solid Ga(dmap)2Cl, 2 formula units per primitive cell of the P1̄ molecular crystal by rev-vdW-DF2 → mean Ga-Cl bond length 2.240 Å, mean Ga-O bond length 1.870 Å, mean Ga-N bond length 2.182 Å, shortest intermolecular O-H contact 2.27 Å, shortest intermolecular C-H contact 2.84 Å, shortest intermolecular H-H contact 2.33 Å
pristine TiN(100), tricarbonyl(trimethylenemethane)ruthenium adsorbed on a full inhibitor layer of butanal (bound by butanal → C4H7O* + ½ H2; 5.6 per nm²), less one molecule per cell,, 1.78 nm² supercell by r²SCAN+rVV10 (remark: not checked against measurements) → molecular adsorption energy (negative if bound) -0.58 eV
a single Pt adatom on bare β-Mo2N(001) by rev-vdW-DF2 → distance to the nearest Mo atom (at its lowest site) 2.70 Å, height above the clean surface's outermost atom (at its lowest site) 1.48 Å, Bader charge (at its lowest site) -0.72 e, magnitude of its Hirshfeld spin moment (at its lowest site) 0.00 μB
beta-Ga₂O₃ [No. 12], defect pair of a C-on-O substitution and H at an interstitial site, charge 0, spin 1/2, on the O site with 3 Ga at a mean 1.91 Å, about Cs symmetry, nucleus: Ga with 3 O at 1.84 to 1.88 Å and 1 C at 1.91 Å, 1.91 Å from the atom with the most spin by DD-PBE0 on HSE06 geometries (remark: this charge is never the stable one) → quadrupole coupling eQVzz/h of ⁶⁹Ga -37.7 MHz, net spin on the atom (in its Voronoi cell) 0.003 electrons
dissociative attachment of a free electron to WBr₃ (gas phase, products WBr₂⁻ and Br) by PBE0-D3(BJ)//ωB97X-D3(BJ) (remark: not checked against measurements; a ground state's spin is unsure) → thermochemical threshold energy at 0 K 1.76 eV
vacancy-compensated Ca-doped Pca2₁ HfO₂, Ca on 3.12% of cation sites and vacancies on 1.56% of O sites, (111) film with ε_xx = ε_yy = +1% in the film plane, one quasirandom Hf₃₁CaO₆₃ supercell, monodomain, index 1 for the long axis, index 3 for the polarization direction relative to fluorite by r2SCAN meta-GGA (remark: not checked against measurements) → elastic constant C11 332 GPa, elastic constant C22 389 GPa, elastic constant C33 391 GPa, elastic constant C23 123 GPa, elastic constant C13 94 GPa, elastic constant C12 124 GPa
TiO₂ in the rutile structure with V on 2 of the Ti sites and N on 2 of the O sites in 8 formula units, most stable of the configurations tested, unstressed P1 structure, axes as in ideal rutile with a ≤ b by r²SCAN+rVV10 (remark: not checked against measurements; undoped rutile TiO2 comes out much too soft; includes local shifts around the defects) → mean polar displacement of Ti along a 0.006 Å, mean polar displacement of Ti along b 0.020 Å, mean polar displacement of Ti along c 0.137 Å
beta-Si3N4 [P63/m], interstitial B, in the lowest form on its migration path by r2SCAN meta-GGA (remark: a rival form or path lies close; not checked against measurements) → relaxation volume (charge -1, Fermi level at the valence band top) 10.8 Å³, relaxation volume (charge -1, Fermi level at the conduction band bottom) 8.5 Å³